Simulation summary

ωB97X-D3(BJ) predicts that the reactant complex of the gas-phase reaction WCl5 + cyclo[NHSiH2NHSiH2] → W(NHSiH2NHSiH2Cl)Cl4 (doublet; second reactant: a molecular model of a silazane ring of two Si; surface modeled: silicon nitride) has a Si-Cl bond distance (bond that forms during the reaction) of 3.26 Å and a Mayer bond index of the Si-Cl bond that the reaction creates of 0.05.
ωB97M-V/C-PCM//B3LYP-D4 predicts that the cleavage of the Si–Si bond in the Si cluster model SiH₂(OH)-Si(SiH₃)₃ by aqueous OH⁻ (extra explicit waters: 3, etchant: 1 M, mechanism: associative) (remark: this method missed its lab check; in ωB97M-V/SMD it lies below a neighboring minimum, so is no barrier from that side) has a G_rel of the second TS (Si–Si bond rupture, 25 °C, zero at the isolated reactants) of -7.6 kJ mol⁻¹.
RPBE on rescaled r2SCAN geometries predicts that the V_Al–S complex in cubic NiAl (No. 221) (S coordinated by 8 Ni and 6 Al) (remark: not checked against measurements; the lone vacancy reconstructs, with one Ni atom moved from its own site to a site of Al) has an interstitial S–vacancy binding energy without zero-point correction (positive = attractive) of 3.34 eV and an energy released when the vacancy captures an interstitial S atom (positive if exothermic, with r²SCAN zero-point correction) of 3.40 eV.
HSE06-D3(BJ)//r2SCAN+rVV10 gives the reaction H2O(g) → OH* + H* (dissociative adsorption) at the two atoms of one dimer (bare Ge and bare Ge) on clean (001) surface of germanium with 2×1 periodicity (slab model with a 2.56 nm² lateral cell) (remark: r2SCAN+rVV10 missed its lab check on barriers) an E_a (relative to the adsorbed state) of 0.94 eV, an E_TS relative to separated reactants of 0.37 eV and a reverse activation energy of 1.47 eV.
r2SCAN predicts that an O atom (of a hydroxyl; neighbours In at 2.12 Å (which has 6 O), In at 2.23 Å (5 O), In at 2.58 Å (5 O); H at 0.978 Å; 0.98 Å from the defect) at interstitial H (charge -1; as a hydroxyl; nearest metals Ga at 2.4 Å, In at 2.6 Å, In at 2.7 Å, Ga at 2.7 Å and Ga at 2.9 Å) in amorphous InGaZnO4 of low density (5.53 g/cm³) (remark: not checked against measurements; a learned potential made the glass; metals trap two of the electrons, and in HSE06 such forms are almost never as stable as charge +1; without the cell's charged background, about 0.2 eV higher per unit of positive charge; with the core hole its sign may differ) has a ΔE_B(O 1s, initial state) with respect to the pristine-film O average of 0.10 eV and an O 1s BE shift (initial state only, same atom, defective minus pristine) of 0.69 eV.
ωB97M-V//ωB97X-D3(BJ) gives gaseous SiMeCl3 (name: trichloro(methyl)silane) a contribution of chlorine 3p atomic orbitals to the molecular orbital that loses an electron on vertical ionization of 85 %, a contribution of carbon 2p atomic orbitals to the molecular orbital that loses an electron on vertical ionization of 12 % and a root-mean-square radius of the orbital emptied on vertical ionisation of 2.2 Å.
r2SCAN+rVV10 gives a Cl atom (in Cl2HHfO; bonded to Hf; one of 2 alike) of the adsorbed product of the step O-HfCl3* + H2O → O-HfCl2(OH)* + HCl (earlier: HfCl4 binds at O-H and loses Cl as HCl) on amorphous HfO₂ with 6.7 OH groups/nm² (areal coverage of 0.84 per square nanometer) (remark: one small patch, and a learned potential made the glass; the product may have lower forms) a d_Cl-Hf of 2.37 Å and a z − z(top heavy atom of the adsorbate-free surface) of 2.1 Å.
PBE0-D3(BJ) predicts that the gas-phase reaction ZnCl2(CO) → ZnCl2 + CO has a R(Zn-C_LG) in the reactant, LG = leaving group of 2.486 Å, a sum of Wiberg-Mayer bond orders to the leaving ligand of 0.09, a relaxed force constant of the cleaved bond, before cleavage of 11 N/m, a Bader charge of the leaving ligand in the reactant of 0.05 e and an unrelaxed electronic dissociation energy of 27 kJ mol⁻¹.
HSE06 on r2SCAN geometries gives a Ga atom (bonded to 4 O; 3.63 Å from the defect) at an O vacancy holding two H (charge 0; as two H on metals; the missing O was bonded to 3 In and 1 Zn; nearest metals In at 2.0 Å, In at 2.2 Å, In at 2.3 Å, Zn at 3.1 Å and Ga at 3.6 Å) in amorphous indium gallium zinc oxide with an atomic ratio of In:Ga:Zn = 2:1:1 (remark: such values missed their lab check; a learned potential made the glass) a ⁷¹Ga quadrupolar coupling constant C_Q of 18.7 MHz.
RPBE + transition-state theory with r2SCAN vibrations predicts that the Al-site vacancy at the Al₂Ca(100) surface (C15, Ca-terminated) (lowest-energy termination, no surface reconstruction) (remark: the same calculation in r2SCAN missed its lab check on pure metals' adatoms; its lowest form is Ca vacancy plus Ca on Al's site; this ideal face wouldn't be stable in equilibrium) has a log10 of the defect diffusion coefficient in cm²/s at 300 °C along the slower of two orthogonal surface directions of -15.3, a log10 of the surface mass-transport diffusion coefficient times surface layer thickness (δD_s, cm³/s) at 100 °C, slower of two perpendicular in-plane axes, stoichiometric crystal of -34.1, a log10 of the surface mass-transport diffusion coefficient times surface layer thickness (δD_s, cm³/s) at 300 °C, slower of two perpendicular in-plane axes, stoichiometric crystal of -25.5 and a log10 of the surface mass-transport diffusion coefficient times surface layer thickness (δD_s, cm³/s) at 400 °C, slower of two perpendicular in-plane axes, stoichiometric crystal of -23.1.
r2SCAN+rVV10 on r2SCAN geometries gives an Cu atom inserted into amorphous Sc₂O₃ (charge state q = +2, electron chemical potential at midgap, average over the cells' most stable sites) (remark: not checked against measurements; a learned potential made the glass) an E_sol vs. bulk Cu of 1.41 eV and a solution energy relative to an isolated Cu atom of -2.73 eV.
LAK ΔSCF on r2SCAN geometries predicts that a Hf atom (bonded to 5 O at 2.05 to 2.48 Å and 1 N at 2.33 Å; 1.8 Å from the defect's centre; 2.4 Å into the amorphous HfO2 from the electrode's outer plane) at an O vacancy (2.0 Å into the amorphous HfO2 from the electrode's outer plane) in a stack of HfO₂ (amorphous) contacted on both sides by TiN(001) (remark: atoms' shifts narrowly missed their lab check; one small model of the interface; the stack has a lower, rebuilt form; the oxide's binding energies are probably too high) has a ΔE_B(Hf 4f) relative to HfF₄ vapor (solid referred to the Fermi level, vapor to the vacuum level) of -8.63 eV.
rev-vdW-DF2//r2SCAN+rVV10 predicts that an inhibitor layer of diethyl disulfide (bound by Et2S2 → 2 C2H5S*) on bare molybdenum(110) (1.54 nm² of surface per supercell) (remark: r2SCAN+rVV10 missed its lab check on layers' densities and losses) has a θ_sat, until sites run out or further molecules gain over 2.1 eV less than the first of 2.6 molecules per nm².
r2SCAN+rVV10 predicts that a rearranged form of bare β-Ga2O3(010), after replacing 10.2 O per nm² by S (1.37 nm² cell) (remark: a rebuilt layer, which a real surface needn't reach) has a broken backbonds per supercell of 2.
r2SCAN gives L10 TiGa (P4/mmm) (remark: not checked against measurements) an electron-phonon mass enhancement parameter λ of 0.339, a λ_tr along the a axis of 0.322, a transport electron-phonon coupling constant λ_tr along c of 0.551 and an ω_log of 20.7 meV.
LC-ωPBE-D3(BJ)/SMD//B3LYP-D4 gives Ge-Ge scission by HF₂⁻(aq) (Ge model cluster: Ge(GeH₃)F₂-GeH₃) (extra explicit waters: 3, etchant: 1 M, mechanism: associative) (remark: this method missed its lab check; the vibrations don't confirm a saddle) a Gibbs energy of the second transition state relative to the separated reactants (Ge-F forms, Ge-Ge breaks and H transfer, 25 °C) of 151.6 kJ/mol.
HSE06+rVV10 on r2SCAN+rVV10 geometries predicts that single Ca atom on freestanding 1H-phase MoS₂ monolayer with both S atoms removed from each of two neighbouring columns (remark: the same calculation in r2SCAN+rVV10 missed its lab check; a lower state that displaces an atom of the sheet isn't counted) has an E_ads at the most favorable site, referenced to the isolated atom, positive for binding of 4.41 eV and an energy relative to an adatom on the pristine sheet at its deepest site of -2.87 eV.
transition-state theory on HSE06-D3(BJ)//r2SCAN+rVV10 gives the reaction Ru(tmm)(CO)3 → Ru(tmm)(CO)2* + CO (Ru(tmm)(CO)3 = tricarbonyl(trimethylenemethane)ruthenium) on β-Si3N4(0001) with 6.0 OH and 6.0 NH per nm² (1.50 nm² cell, gas at 10 Pa) (remark: not checked against measurements; the slab has a lower form; with estimated vibrations) an E_A (Arrhenius) for volatile product desorption at 250 °C of 0.20 eV and a log10 of the desorption rate constant of the gaseous product in s⁻¹ at 250 °C of 11.6.
ωB97M-V/SMD//B3LYP-D4 with 12 explicit outer waters plus a DLPNO-CCSD(T) correction found without them gives the aqueous equilibrium [Ga(H2O)6]³⁺ + C3H10N2 ⇌ [Ga(C3H10N2)(H2O)4]³⁺ + 2 H2O (ligand, in any protonation state: 1,3-diaminopropane) (remark: the same calculation in ωB97M-V/SMD missed its lab check; the method's mean absolute error on like measurements is 2.3 log units) a log10 of the association constant at 25 °C of 11.6.
optB88-vdW//rev-vdW-DF2 gives Rh(CH₃)Cl₂* → RhCl₂* + CH₃* on Al/Rh-terminated RhAl(110) (remark: this method puts whole depositions too far uphill) a reaction energy relative to isolated adsorbed species, without coadsorbate interactions of -0.24 eV.
B3LYP-D4/C-PCM with no outer waters predicts that [SbOF₂(OH)₃]2− in water (singlet with an octahedral ligand arrangement) has a d_min(Sb–F) of 2.028 Å, a longest Sb–F bond distance of 2.039 Å, a Sb–O(oxido) bond length of 1.898 Å, a d_min(Sb–OH) of 2.018 Å and a longest Sb–O(hydroxide) bond length of 2.037 Å.
r2SCAN predicts that slip by 1/3[11-20] on (0001) in Al2O3 (R-3c) (between atomic planes 0.48 Å apart) (remark: not checked against measurements; the true top may lie between two points) has an unstable stacking fault energy γ_usf with in-plane relaxation also allowed of 2540 mJ/m² and a position of the unstable stacking fault as a fraction of the slip vector (normal and lateral relaxation) of 0.6.
HSE06 gives wurtzite Al₀.₆₇Sc₀.₃₃N co-doped with Zn (8.33% of cation sites) and Hf (8.33% of cation sites) (fully relaxed, single Al₂₄Sc₁₆Hf₄Zn₄N₄₈ SQS, single domain) (remark: the same calculation in r2SCAN+rVV10 missed its lab check; functionals disagree widely) an effective d33,f of a film clamped by its substrate, along c of 19.68 pm/V.
r2SCAN ΔSCF on r2SCAN+rVV10 geometries predicts that a surface Si atom (bonded to 3 Si, and to C of the adsorbate; 0.5 Å below the adsorbate-free surface's top heavy atom) beside intact adsorbed Cr(CO)6 on bare Si(100) p(2×2) surface with tilted dimers (areal coverage of 0.85 per square nanometer) (remark: its lab check passed, but had no case like this) has a Si 2p3/2 binding energy (referenced to the vacuum level of the adsorbate-free surface, calibrated to one measured line) of 104.31 eV, a XPS chemical shift of Si 2p3/2 from the substrate component of 0.06 eV, a Si 2p3/2 CLS in the initial-state approximation, relative to the substrate peak of 0.00 eV and a final-state component of the Si 2p3/2 CLS (referenced to the substrate line) of 0.06 eV.
PBE0-D3(BJ)//ωB97X-D3(BJ) gives the gas-phase dissociative ionization e⁻ + GeCl4(NHMe2) → GeCl4⁺ + HNMe2 + 2 e⁻ (remark: not checked against measurements) a thermochemical threshold E_th(0 K) of 11.49 eV.
scalar-relativistic LDA gives a neutral Ga atom interacting with a neutral Os atom in vacuum (lowest state found, head-on (180° c.m. scattering), c.m. energies) (remark: not checked against measurements) a classical turning point at 300 eV of 0.883 Å, a classical turning point at 1000 eV of 0.662 Å and a classical turning point at 3000 eV of 0.489 Å.
r2SCAN predicts that H dopant in an interstitial position at the Σ5 [001](310) symmetric tilt grain boundary in RuAl of CsCl type (one segregated atom for every 0.84 nm² of boundary) (remark: not checked against measurements) has a Δ(2γ_int) per solute atom in the Rice-Wang model, solute at its most stable site on either fracture surface (negative = embrittling) of -0.66 eV, a solute-induced change in work of separation, with the solute at its most stable site on either fracture surface of -0.13 J/m2 and an E(solute at its most stable site on either fracture surface) − E(solute on an interstitial site in bulk RuAl) of -1.12 eV.
harmonic transition-state theory on r2SCAN+rVV10//rev-vdW-DF2 predicts that the reaction HCN* → CN* + H* on Ni/Si-terminated NiSi(010) (axes b < a < c) (remark: the same calculation in rev-vdW-DF2 missed its lab check on barriers; the surface itself rearranges) has a log10 k_fwd (s⁻¹) at 200 °C of 1.2, a log10 k_fwd (s⁻¹) at 300 °C of 3.4, a log10 k_fwd (s⁻¹) at 400 °C of 4.9, a 300 °C reverse rate constant per site at unit coverages, log10(k/s⁻¹) of 3.3 and a log10 of the reaction probability per gas-surface collision at 300 °C of 0.0.
BEEF-vdW on rescaled rev-vdW-DF2 geometries predicts that outward oxygen transport at the (111)-oriented iridium surface (weakest-bound of 6 O adatoms per supercell (10.3 atoms/nm²), from its preferred site 2.15 to 4.3 Å below the surface to its preferred subsurface site in the top 2.15 Å, others still adsorbed) (remark: not checked against measurements) has an overall activation barrier E_a (not ZPE-corrected) of 1.87 eV.
r2SCAN-D4//ωB97X-D3(BJ) gives the gas-phase dissociative ionization e⁻ + Zr(iPr)Cl3 → Zr(iPr)Cl2 + Cl⁺ + 2 e⁻ (remark: not checked against measurements) a thermochemical threshold E_th(0 K) of 18.09 eV.
r2SCAN+rVV10 gives the reaction NH2(surface) + 1/2 F2(g) → F(surface) + 1/2 N2(g) + H2(g) on GaN(0001), with NH2 on three in four of the top Ga atoms and NH3 on the rest, after replacing 8.6 NH2 per nm² by F (1.05 nm² cell) (remark: not checked against measurements; the polar slab has an unscreened field) a coverage-averaged reaction energy, 0 → this coverage of -2.66 eV.
r2SCAN+rVV10 on rev-vdW-DF2 geometries gives an ordered monolayer of the thiol C18H38S (R-SH → RS* + H*, R = octadecyl, H* on a surface anion) on clean (10-10) facet of AlN (2.59 molecules/nm², 2 per cell) (remark: this kind of calculation missed its lab check; such changes were mostly too negative) a work function shift ΔΦ on coating (vacuum-level step, excluding band bending) of -0.67 eV.